r2SCAN+rVV10 gives the Sb$_2$Se$_3$ (100)/Sb$_2$S$_3$ (100) interface a work of separation per unit area of 0.427 J m-2, a minimum distance across the interface d$_{min}$ of 3.38 Å and an interfacial dipole shift of -0.0783 eV.